DFT results

Crystal	System	Theory	Remark	q$_{stable}$ at E$_F$ = E$_V$(monolayer WSe$_2$) [e]	Thermodynamically stable charge state q at E$_F$ = E$_c$ of monolayer WSe$_2$ [e]
a Se vacancy near the interface of amorphous Al2O3 on monolayer WSe2	1.6 Å into the monolayer WSe2 from interface 1, at a site bonded to 3 W	r2SCAN+rVV10	one site in one model; shallow levels aren't counted; includes a wider rearrangement of the stack	0.00	-1